[harmonic transition-state theory on optB88-vdW//rev-vdW-DF2] reaction Sc(Me-amd)3* → Sc(CH3NC(CH3)NCH2)(Me-amd)2* + H* on Al/Sc-terminated Al3Sc(111) precovered with 15.3 Al per nm², 2.03 nm² cell, Me-amd: N,N'-dimethylacetamidinate (remark: the same calculation in rev-vdW-DF2 missed its lab check on clean surfaces' barriers; the surface itself rearranges; the layer rearranges into a higher form than its reference, and a lower one may exist; may be too fast, as any rise to the separated fragments isn't counted): log10 of the forward rate coefficient in s⁻¹ at 200 °C = -2.0, log10 of the forward rate coefficient in s⁻¹ at 300 °C = 0.5, log10 of the forward rate coefficient in s⁻¹ at 400 °C = 2.3, base-10 logarithm of the reactive sticking coefficient at 300 °C = 0.0
[harmonic transition-state theory on rev-vdW-DF2] bond scission step CoH(PF3)4* → Co(PF3)4* + H* on the Co/Si-terminated (100) facet of CoSi at an initial coverage of 3.8 I* per nm², in-plane cell area 1.56 nm² (remark: this method missed its lab check on clean surfaces' barriers; the search may have missed a lower arrangement of the layer; may be too fast, as any rise to the separated fragments isn't counted): log10 of the forward rate coefficient in s⁻¹ at 200 °C = 4.9, log10 of the forward rate coefficient in s⁻¹ at 300 °C = 6.2, log10 of the forward rate coefficient in s⁻¹ at 400 °C = 7.2
[harmonic transition-state theory on rev-vdW-DF2] the reaction Si2Cl6* → 2 SiCl3* on Si-terminated CoSi2(111) precovered with 2.7 (EtCp) per nm², 1.49 nm² cell (remark: this method missed its lab check on clean surfaces' barriers; only an estimate, as no saddle converged; may be too fast, as any rise to the separated fragments isn't counted): log10 of the forward rate coefficient in s⁻¹ at 200 °C = -13.8, log10 of the forward rate coefficient in s⁻¹ at 300 °C = -8.9, log10 of the forward rate coefficient in s⁻¹ at 400 °C = -5.4, log10 of the reactive sticking coefficient at 300 °C, neglecting site blocking by the layer = -22.5
[harmonic transition-state theory on RPBE//rev-vdW-DF2] reaction Pt(CH3)3(Cp)* → Pt(cyclo[CCHCHCHCH])(CH3)3* + H* on Si-terminated PtSi(011) (axes b < a < c) precovered with 5.7 Cl per nm², in-plane cell area 1.58 nm² (remark: the surface itself rearranges; the layer rearranges into a higher form than its reference, and a lower one may exist; may be too fast, as any rise to the separated fragments isn't counted; the reactant is unbound in this method, so this means little): log10 of the forward rate coefficient in s⁻¹ at 200 °C = -13.6, log10 of the forward rate coefficient in s⁻¹ at 300 °C = -9.2, log10 of the forward rate coefficient in s⁻¹ at 400 °C = -6.0
[harmonic transition-state theory on r2SCAN+rVV10//rev-vdW-DF2] SiH4(a) → SiH3(a) + H(a) on Si-terminated TaSi2(10-12) predosed to a coverage of 7.9 Br atoms/nm², in-plane cell area 1.53 nm² (remark: the same calculation in rev-vdW-DF2 missed its lab check on clean surfaces' barriers; the surface itself rearranges; it may split as it lands; the layer has a lower arrangement that the search missed; the layer rearranges into a higher form than its reference, and a lower one may exist; may include a further rebuilding of the surface; getting through the layer probably has a higher barrier): log10 of the forward rate coefficient in s⁻¹ at 200 °C = -2.3, log10 of the forward rate coefficient in s⁻¹ at 300 °C = -0.2, log10 of the forward rate coefficient in s⁻¹ at 400 °C = 1.3
[harmonic transition-state theory on optB88-vdW//rev-vdW-DF2] reaction Ru(Me-amd)2(CO)2* → Ru(Me-amd)2(CO)* + CO* on Ru(0001) precovered with 5.0 O per nm², 1.59 nm² cell, Me-amd: N,N'-dimethylacetamidinate (remark: the same calculation in rev-vdW-DF2 missed its lab check on clean surfaces' barriers; may be too fast, as any rise to the separated fragments isn't counted): log10 of the forward rate coefficient in s⁻¹ at 200 °C = 8.4, log10 of the forward rate coefficient in s⁻¹ at 300 °C = 9.2, log10 of the forward rate coefficient in s⁻¹ at 400 °C = 9.8, log10 of the reactive sticking coefficient at 300 °C, neglecting site blocking by the layer = 0.0
[harmonic transition-state theory on r2SCAN+rVV10//rev-vdW-DF2] CHCHCHCHCHCH* dissociation to 2 CHCHCH* on Ir(100) (remark: the same calculation in rev-vdW-DF2 missed its lab check on barriers): log10 of the forward rate coefficient in s⁻¹ at 200 °C = -0.2, log10 of the forward rate coefficient in s⁻¹ at 300 °C = 2.2, log10 of the forward rate coefficient in s⁻¹ at 400 °C = 4.0, log₁₀(k_−1/s⁻¹), reverse step, per site with θ = 1 for each reacting adsorbate, T = 300 °C = -2.8
[harmonic transition-state theory on optB88-vdW//rev-vdW-DF2] step NH* + O* → OH* + N* on the (100) facet of Rh (remark: the same calculation in rev-vdW-DF2 missed its lab check on barriers): log10 of the site-normalized forward rate constant in s⁻¹ at unit coverages, 200 °C = 1.9, log10 of the site-normalized forward rate constant in s⁻¹ at unit coverages, 300 °C = 3.7, log10 of the site-normalized forward rate constant in s⁻¹ at unit coverages, 400 °C = 5.0, log₁₀(k_−1/s⁻¹), reverse step, per site with θ = 1 for each reacting adsorbate, T = 300 °C = 5.0
[harmonic transition-state theory on RPBE//rev-vdW-DF2] SiHN(CH3)2* → SiN(CH3)2* + H* on the Sc/Si-terminated ScSi(010) surface (lattice constants c < a < b): log10 of the forward rate coefficient in s⁻¹ at 200 °C = 9.1, log10 of the forward rate coefficient in s⁻¹ at 300 °C = 9.9, log10 of the forward rate coefficient in s⁻¹ at 400 °C = 10.4, log₁₀(k_−1/s⁻¹), reverse step, per site with θ = 1 for each reacting adsorbate, T = 300 °C = 7.4
[harmonic transition-state theory on rev-vdW-DF2] the reaction Hf(MeCp)* → Hf(cyclo[C(CH2)CHCHCHCH])* + H* on Hf/N-terminated HfN(100) (remark: this method missed its lab check on barriers; the barrier may be too low, as DFT didn't follow the whole path): log10 of the forward rate coefficient in s⁻¹ at 200 °C = 5.7, log10 of the forward rate coefficient in s⁻¹ at 300 °C = 6.9, log10 of the forward rate coefficient in s⁻¹ at 400 °C = 7.8, log₁₀(k_−1/s⁻¹), reverse step, per site with θ = 1 for each reacting adsorbate, T = 300 °C = 3.2
[harmonic transition-state theory on optB88-vdW//rev-vdW-DF2] the reaction CO2* → CO* + O* on Al/Ru-terminated RuAl(110) (remark: the same calculation in rev-vdW-DF2 missed its lab check on barriers): log10 of the forward rate coefficient in s⁻¹ at 200 °C = 12.3, log10 of the forward rate coefficient in s⁻¹ at 300 °C = 12.5, log10 of the forward rate coefficient in s⁻¹ at 400 °C = 12.6, log₁₀(k_−1/s⁻¹), reverse step, per site with θ = 1 for each reacting adsorbate, T = 300 °C = -2.4, base-10 logarithm of the reactive sticking coefficient at 300 °C = 0.0
[harmonic transition-state theory on rev-vdW-DF2] the reaction Al(CH3CH(CH2)CH3)2Cl* → Al(CH3CH(CH2)CH3)2* + Cl* on Al-terminated Ni2Al3(10-11) (remark: this method missed its lab check on barriers): log10 of the forward rate coefficient in s⁻¹ at 200 °C = 9.4, log10 of the forward rate coefficient in s⁻¹ at 300 °C = 10.0, log10 of the forward rate coefficient in s⁻¹ at 400 °C = 10.4, log₁₀(k_−1/s⁻¹), reverse step, per site with θ = 1 for each reacting adsorbate, T = 300 °C = 8.3, base-10 logarithm of the reactive sticking coefficient at 300 °C = 0.0